Simulation summary

Ru (0001), bare, reaction Ru(tmm)(CO)3 → Ru(tmm)(CO)2* + CO* (Ru(tmm)(CO)3 = tricarbonyl(trimethylenemethane)ruthenium) at a full inhibitor layer of trichloro(propyl)silane (bound by Si(nPr)Cl3 → SiC3H7Cl* + 2 Cl*; 1.3 per nm²), in-plane cell area 1.57 nm² by r²SCAN+rVV10 (remark: the inhibitors move aside, over an unknown barrier) → shorter of the two Ru-C distances involved in the reaction at the transition state 1.90 Å, longer of the two Ru-C distances involved in the reaction at the transition state 2.75 Å, r‡(Ru–Ru) of the reacting pair 2.73 Å